Simulation summary

Calculations on an isolated Au adatom on Co(0001) under 1.5% biaxial tensile strain with RPBE yield a distance to the nearest Co atom (at the easiest hop's saddle) of 2.54 Å, a height above the clean surface's outermost atom (at the easiest hop's saddle) of 2.15 Å, a Bader charge (at the easiest hop's saddle) of -0.34 e and a magnitude of its Hirshfeld spin moment (at the easiest hop's saddle) of 0.08 μB.